Simulation summary

With DFT (PBE), we obtain for ZnNiMn2O6 in R3 a net magnetic moment μ of 0.40 μB per atom.

Calculations on RuGd$_{3}$ in Pnma, no. 62 with r2SCAN meta-GGA (remark: the magnetic order is undecided) yield a net magnetic moment μ of 5.67 μB per atom.

Calculations on Tl$_{3}$OI in Pnma, no. 62 with r2SCAN+rVV10 yield a net magnetic moment μ of 0.00 μB per atom.

With r2SCAN meta-GGA, we obtain for NpLaCs$_{2}$O$_{6}$ in Fm$\bar{3}$m, no. 225 a net magnetic moment μ of 0.00 μB per atom.

Calculations on VCrLiO$_{3}$ in C2, no. 5 with r2SCAN+U yield a net magnetic moment μ of 0.00 μB per atom.

Calculations on CoMn in R$\bar{3}$m, no. 166 with r2SCAN meta-GGA (remark: the magnetic order is undecided) yield a net magnetic moment μ of 0.00 μB per atom.

With r2SCAN+rVV10, we obtain for SnO$_{3}$H$_{2}$ in Cm, no. 8 a net magnetic moment μ of 0.00 μB per atom.

Calculations on Zn$_{2}$Ca$_{2}$P$_{2}$Te in P6$_{3}$/mmc, no. 194 with r2SCAN+rVV10 yield a net magnetic moment μ of 0.00 μB per atom.

Calculations on NbTiGdO$_{6}$ in P2$_{1}$/c, no. 14 with r2SCAN+U yield a net magnetic moment μ of 0.00 μB per atom.

With r2SCAN meta-GGA, we obtain for YMnCo4 in P6/mmm a net magnetic moment μ of 1.59 μB per atom.

Calculations on HfCaO$_{3}$ in R$\bar{3}$, no. 148 with DFT (PBE) yield a net magnetic moment μ of 0.00 μB per atom.

Calculations on FeInS3 in Cmcm with r2SCAN meta-GGA yield a net magnetic moment μ of 0.00 μB per atom.

Calculations on Ca2CdTeO6 in P21/c with r2SCAN meta-GGA yield a net magnetic moment μ of 0.00 μB per atom.

Calculations on BeLiF$_{3}$ in C2/c, no. 15 with r2SCAN0 yield a net magnetic moment μ of 0.00 μB per atom.

Calculations on CsLa3O5 in R3m with r2SCAN meta-GGA yield a net magnetic moment μ of 0.00 μB per atom.

Calculations on RhTlK$_{2}$F$_{6}$ in Pc, no. 7 with DFT (PBEsol) yield a net magnetic moment μ of 0.00 μB per atom.

With r2SCAN meta-GGA, we obtain for Ag2PdCl6 in C2/m a net magnetic moment μ of 0.00 μB per atom.

Calculations on 2H-TaTe$_{2}$ with optB86b-vdW yield a net magnetic moment μ of 0.00 μB per atom.

Calculations on Hf$_{2}$BiNaO$_{6}$ in Pc, no. 7 with r2SCAN meta-GGA yield a net magnetic moment μ of 0.00 μB per atom.

Calculations on zinc-blende BiIn with r2SCAN meta-GGA yield a net magnetic moment μ of 0.00 μB per atom.

Calculations on ScAgS$_{2}$ in R3m, no. 160 with r2SCAN meta-GGA yield a net magnetic moment μ of 0.00 μB per atom.

Calculations on Ti$_{2}$Sc$_{4}$GeSi$_{3}$ in Amm2, no. 38 with DFT (PBE) yield a net magnetic moment μ of 0.00 μB per atom.

With r2SCAN meta-GGA, we obtain for SnTcTi$_{2}$ in Fm$\bar{3}$m, no. 225 a net magnetic moment μ of 0.14 μB per atom.

With HSE06+D3, we obtain for AuTeI in P21/c a net magnetic moment μ of 0.00 μB per atom.